Computed values

Co(0001) with adsorbed BHCl2 was studied in detailed balance with unit sticking on optB88-vdW//rev-vdW-DF2 (remark: the same calculation in rev-vdW-DF2 missed its lab check on binding energies), where its lg(k_des/s⁻¹) at T = 200 °C equals 0.7, its lg(k_des/s⁻¹) at T = 300 °C equals 3.5 and its lg(k_des/s⁻¹) at T = 400 °C equals 5.4.